Relaxed structures from a DFT study of O3 adsorbed on fluorinated monoclinic ZrO2(001), with 7.5 bridging F per nm²

They can include metastable forms and reference structures, such as a clean host or a free molecule. Learned potentials proposed many of the starting structures, and made any amorphous part.

A slab (F16O59Zr32), relaxed in r2SCAN+rVV10 with the first 28 atoms held:
107
Lattice="10.2553 0 0 0 10.4642 0 0 0 27" pbc="T T F"
F 4.083 1.177 5
F 9.21 1.177 5.001
F 4.082 6.41 5.001
F 9.21 6.41 5
O 4.286 3.775 5.25
O 9.414 3.775 5.249
O 4.287 9.007 5.25
O 9.413 9.007 5.25
F 1.43 0.992 5.605
F 6.557 0.99 5.606
F 1.429 6.222 5.605
F 6.558 6.223 5.606
Zr 3.063 4.962 6.159
Zr 8.192 4.962 6.159
Zr 3.063 10.194 6.159
Zr 8.191 10.194 6.16
Zr 0.015 2.413 6.381
Zr 5.142 2.413 6.381
Zr 0.015 7.645 6.381
Zr 5.143 7.645 6.382
O 1.687 3.578 6.772
O 6.816 3.578 6.772
O 1.687 8.81 6.772
O 6.815 8.811 6.773
O 3.662 1.249 7.48
O 8.789 1.249 7.48
O 3.662 6.481 7.479
O 8.79 6.48 7.48
O 4.07 3.919 7.797
O 9.202 3.92 7.795
O 4.071 9.151 7.795
O 9.199 9.151 7.797
O 0.892 1.599 8.277
O 6.019 1.601 8.28
O 0.894 6.83 8.278
O 6.018 6.834 8.279
Zr 2.49 2.803 8.705
Zr 7.623 2.801 8.703
Zr 2.493 8.033 8.703
Zr 7.621 8.032 8.704
Zr 4.766 0.229 9.133
Zr 9.89 0.23 9.134
Zr 4.766 5.46 9.133
Zr 9.898 5.46 9.137
O 1.289 4.244 9.504
O 6.42 4.25 9.486
O 1.283 9.473 9.497
O 6.415 9.475 9.494
O 3.197 1.336 10.086
O 8.325 1.334 10.088
O 3.196 6.567 10.091
O 8.327 6.567 10.09
O 3.654 3.889 10.394
O 8.786 3.883 10.387
O 3.652 9.115 10.385
O 8.78 9.117 10.394
O 0.438 0.976 10.982
O 5.555 0.962 10.99
O 0.434 6.206 10.994
O 5.56 6.196 10.986
Zr 7.219 4.988 11.338
Zr 2.089 10.223 11.338
Zr 7.21 10.214 11.347
Zr 2.096 4.997 11.359
Zr 4.357 2.429 11.772
Zr 9.489 2.421 11.773
Zr 4.353 7.649 11.772
Zr 9.475 7.654 11.778
O 0.85 3.607 12.191
O 5.994 3.582 12.156
O 0.832 8.848 12.189
O 5.978 8.817 12.179
O 2.763 1.312 12.688
O 7.905 1.293 12.689
O 2.766 6.547 12.707
O 7.891 6.528 12.701
O 3.214 3.99 13.005
O 8.34 3.969 12.983
O 3.197 9.215 12.978
O 8.32 9.196 13.001
O 0.014 1.668 13.722
O 5.137 1.676 13.704
O 0.007 6.906 13.721
O 5.134 6.901 13.709
Zr 1.712 2.805 14.088
Zr 6.848 2.779 14.068
Zr 1.701 8.042 14.076
Zr 6.819 8.023 14.105
Zr 3.771 0.282 14.312
Zr 8.908 0.258 14.331
Zr 8.91 5.489 14.323
Zr 3.787 5.515 14.38
F 5.457 4.214 14.772
F 0.316 4.261 14.843
F 5.485 9.578 14.764
F 0.331 9.499 14.853
O 2.542 1.445 15.247
O 7.678 1.432 15.246
O 2.486 6.675 15.256
O 7.687 6.663 15.259
F 2.777 4.026 15.488
F 7.91 4.023 15.465
F 2.83 9.249 15.466
F 7.919 9.25 15.485
O 5.6 7.747 16.6
O 4.614 5.811 16.665
O 5.144 6.798 17.274

A slab (F16O59Zr32), relaxed in r2SCAN+rVV10 with the first 28 atoms held:
107
Lattice="10.2553 0 0 0 10.4642 0 0 0 27" pbc="T T F"
F 4.083 1.177 5
F 9.21 1.177 5.001
F 4.082 6.41 5.001
F 9.21 6.41 5
O 4.286 3.775 5.25
O 9.414 3.775 5.249
O 4.287 9.007 5.25
O 9.413 9.007 5.25
F 1.43 0.992 5.605
F 6.557 0.99 5.606
F 1.429 6.222 5.605
F 6.558 6.223 5.606
Zr 3.063 4.962 6.159
Zr 8.192 4.962 6.159
Zr 3.063 10.194 6.159
Zr 8.191 10.194 6.16
Zr 0.015 2.413 6.381
Zr 5.142 2.413 6.381
Zr 0.015 7.645 6.381
Zr 5.143 7.645 6.382
O 1.687 3.578 6.772
O 6.816 3.578 6.772
O 1.687 8.81 6.772
O 6.815 8.811 6.773
O 3.662 1.249 7.48
O 8.789 1.249 7.48
O 3.662 6.481 7.479
O 8.79 6.48 7.48
O 4.073 3.92 7.795
O 9.198 3.918 7.797
O 4.071 9.152 7.797
O 9.199 9.151 7.795
O 0.892 1.601 8.279
O 6.019 1.6 8.278
O 0.891 6.834 8.279
O 6.021 6.831 8.279
Zr 2.495 2.801 8.703
Zr 7.617 2.803 8.705
Zr 2.493 8.032 8.703
Zr 7.621 8.033 8.704
Zr 4.763 0.23 9.133
Zr 9.894 0.229 9.133
Zr 4.77 5.46 9.137
Zr 9.893 5.46 9.133
O 1.292 4.25 9.486
O 6.416 4.245 9.504
O 1.287 9.475 9.493
O 6.411 9.473 9.497
O 3.197 1.334 10.087
O 8.325 1.336 10.086
O 3.199 6.567 10.09
O 8.324 6.567 10.092
O 3.658 3.883 10.387
O 8.782 3.889 10.393
O 3.652 9.116 10.394
O 8.78 9.115 10.385
O 0.428 0.961 10.989
O 5.566 0.976 10.982
O 0.432 6.196 10.986
O 5.561 6.205 10.995
Zr 2.092 4.987 11.338
Zr 2.083 10.213 11.347
Zr 7.217 10.223 11.338
Zr 7.223 4.997 11.358
Zr 4.361 2.421 11.773
Zr 9.484 2.428 11.771
Zr 9.48 7.648 11.772
Zr 4.347 7.654 11.778
O 0.867 3.581 12.155
O 5.977 3.607 12.191
O 0.851 8.816 12.178
O 5.96 8.847 12.189
O 2.778 1.293 12.689
O 7.89 1.312 12.687
O 2.763 6.528 12.701
O 7.893 6.546 12.707
O 3.212 3.969 12.983
O 8.341 3.989 13.004
O 3.193 9.196 13
O 8.325 9.214 12.978
O 0.009 1.676 13.704
O 5.141 1.668 13.722
O 0.007 6.901 13.708
O 5.134 6.906 13.722
Zr 1.72 2.779 14.068
Zr 6.838 2.806 14.088
Zr 1.691 8.023 14.105
Zr 6.829 8.041 14.076
Zr 3.78 0.258 14.33
Zr 8.898 0.283 14.312
Zr 3.781 5.49 14.323
Zr 8.915 5.515 14.379
F 0.33 4.214 14.769
F 5.442 4.261 14.843
F 0.358 9.579 14.763
F 5.458 9.499 14.853
O 2.55 1.432 15.245
O 7.67 1.446 15.247
O 2.557 6.663 15.259
O 7.618 6.678 15.257
F 2.782 4.022 15.465
F 7.904 4.028 15.487
F 2.792 9.25 15.485
F 7.955 9.251 15.466
O 0.456 7.754 16.599
O 9.747 5.809 16.667
O 0.009 6.802 17.275

A slab (F16O59Zr32), relaxed in r2SCAN+rVV10 with the first 28 atoms held:
107
Lattice="10.2553 0 0 0 10.4642 0 0 0 27" pbc="T T F"
F 4.083 1.177 5
F 9.21 1.177 5.001
F 4.082 6.41 5.001
F 9.21 6.41 5
O 4.286 3.775 5.25
O 9.414 3.775 5.249
O 4.287 9.007 5.25
O 9.413 9.007 5.25
F 1.43 0.992 5.605
F 6.557 0.99 5.606
F 1.429 6.222 5.605
F 6.558 6.223 5.606
Zr 3.063 4.962 6.159
Zr 8.192 4.962 6.159
Zr 3.063 10.194 6.159
Zr 8.191 10.194 6.16
Zr 0.015 2.413 6.381
Zr 5.142 2.413 6.381
Zr 0.015 7.645 6.381
Zr 5.143 7.645 6.382
O 1.687 3.578 6.772
O 6.816 3.578 6.772
O 1.687 8.81 6.772
O 6.815 8.811 6.773
O 3.662 1.249 7.48
O 8.789 1.249 7.48
O 3.662 6.481 7.479
O 8.79 6.48 7.48
O 4.071 3.918 7.795
O 9.199 3.919 7.796
O 4.069 9.151 7.799
O 9.201 9.151 7.797
O 0.894 1.597 8.277
O 6.02 1.598 8.275
O 0.893 6.831 8.276
O 6.022 6.829 8.275
Zr 2.493 2.801 8.704
Zr 7.62 2.799 8.702
Zr 2.489 8.035 8.707
Zr 7.622 8.032 8.704
Zr 4.766 0.229 9.133
Zr 9.899 0.227 9.137
Zr 4.765 5.462 9.132
Zr 9.892 5.462 9.133
O 1.283 4.241 9.497
O 6.409 4.238 9.498
O 1.288 9.473 9.507
O 6.416 9.476 9.492
O 3.198 1.334 10.09
O 8.328 1.334 10.089
O 3.197 6.568 10.088
O 8.326 6.567 10.086
O 3.651 3.885 10.387
O 8.777 3.886 10.389
O 3.655 9.12 10.401
O 8.784 9.116 10.392
O 0.438 0.974 10.991
O 5.567 0.974 10.98
O 0.44 6.212 10.981
O 5.562 6.207 10.979
Zr 2.089 4.991 11.341
Zr 7.211 4.988 11.342
Zr 7.215 10.217 11.341
Zr 2.099 10.228 11.363
Zr 4.351 2.417 11.773
Zr 9.475 2.42 11.771
Zr 4.354 7.655 11.777
Zr 9.493 7.656 11.775
O 0.828 3.617 12.184
O 5.962 3.613 12.194
O 0.85 8.843 12.198
O 5.984 8.82 12.171
O 2.772 1.312 12.702
O 7.887 1.296 12.695
O 2.768 6.539 12.693
O 7.909 6.529 12.688
O 3.194 3.978 12.981
O 8.32 3.966 12.991
O 3.212 9.216 13.018
O 8.337 9.201 12.991
O 5.142 1.66 13.694
O 10.251 1.671 13.708
O 0.025 6.896 13.721
O 5.16 6.864 13.7
Zr 1.69 2.808 14.076
Zr 6.824 2.803 14.09
Zr 1.717 8.037 14.096
Zr 6.841 8.012 14.071
Zr 8.907 0.264 14.322
Zr 3.777 5.495 14.323
Zr 8.91 5.497 14.325
Zr 3.772 0.291 14.397
F 5.429 4.243 14.847
F 5.416 9.402 14.794
F 0.3 9.485 14.849
F 0.304 4.256 14.853
O 2.449 1.433 15.243
O 7.695 6.682 15.249
O 7.685 1.45 15.254
O 2.564 6.682 15.25
F 2.78 4.024 15.464
F 7.896 4.038 15.472
F 2.768 9.266 15.508
F 7.869 9.284 15.474
O 4.979 1.147 16.317
O 5.713 0.338 17.022
O 6.564 0.865 17.734
